Task: estimate the r²SCAN-D4//PBE0-D3(BJ) result for the gas-phase reaction LaCl2 → LaCl + Cl (remark: not checked against measurements; a ground state's spin is unsure).
Answer: bond dissociation energy at 298 K (as an enthalpy) 511.2 kJ/mol

Task: estimate the r²SCAN-D4//PBE0-D3(BJ) result for the gas-phase reaction Co(CO)2(NO)(CNMe) → Co(CO)2(NO) + CNMe (CNMe: methyl isocyanide) (remark: this method missed its lab check; the functionals disagree widely; the program warned about an electronic state).
Answer: bond dissociation energy at 298 K (as an enthalpy) 197.1 kJ/mol